Computed values

* V_Ga near the interface of HfO2 with the (110) face of GaAs, 5.0 Å into GaAs from interface 2, lower (110) face of GaAs against HfO2, site bonded to 4 As: TASK (remark: one site in one model; the defect moves or rebonds away from this site; a broken-symmetry spin state; the same calculation in HSE06 missed its lab check) effective Hubbard correlation energy U of the defect at charge 0 -0.93 eV, effective Hubbard correlation energy U of the defect at charge -1 0.47 eV